First-principles data

Calculations on the reaction MoO2(C2H5)I* → MoO2(C2H4)I* + H* on Mo(110) with r2SCAN+rVV10//rev-vdW-DF2 (remark: the same calculation in rev-vdW-DF2 missed its lab check) yield a forward activation barrier from the adsorbed reactant of 0.54 eV.
Calculations on the reaction Ru(cyclo[CCHCHCHCH])(C2H5)(CO)2* → Ru(C2H5)(CO)2* + cyclo[CCHCHCHCH]* on Ru(0001) with r2SCAN+rVV10//rev-vdW-DF2 (remark: the same calculation in rev-vdW-DF2 missed its lab check; a ligand is bound by another atom than usual) yield a forward activation barrier from the adsorbed reactant of 1.18 eV.
Calculations on the reaction RhO2* → RhO* + O* on Rh(111) with r2SCAN+rVV10//rev-vdW-DF2 (remark: the same calculation in rev-vdW-DF2 missed its lab check; the slab's lower magnetic state isn't used) yield a forward activation barrier from the adsorbed reactant of 0.22 eV.